Calculated properties

Formula & Symmetry & Case & Method & Remark & Result \\
\hline
triclinic C$_4$H$_{12}$F$_4$O$_2$S$_2$Pb$_2$ & P$\bar{1}$, #2 & external pressure of 4.5 GPa & HSE & - & calculated smallest direct gap 5.195 eV; hole mass (harmonic mean over directions) 2.904 m_e \\
orthorhombic SrScAgTe$_3$ & Cmcm, #63 & - & HSE & - & calculated smallest direct gap 1.364 eV \\
monoclinic C$_8$H$_6$Se$_2$ & P2$_1$/c, #14 & - & r2SCAN+D3(BJ)-ATM & - & calculated smallest direct gap 2.593 eV \\
triclinic C$_{34}$H$_{30}$N$_4$S$_2$ & P$\bar{1}$, #2 & external pressure of 2 GPa & HSE06+D3(BJ) & doubtful: the step to a band edge, which was taken from another method's bands, may not hold here & calculated smallest direct gap 1.026 eV \\